Computed values

Calculations on Ni2InSn3 (P42/mcm) with r2SCAN yield a formation energy of -0.17 eV per atom. With PBEsol, we obtain for AlIn2Se4 (P-42c) a formation energy of -0.51 eV per atom. With HSE06, we obtain for BaSrIn2Al2Te8 (P422) a formation energy of -0.98 eV per atom. Calculations on Zr2GeAs3 (P-4m2) with rSCAN (remark: doubtful: it includes the strain energy of another functional's geometry) yield a formation energy of -0.91 eV per atom.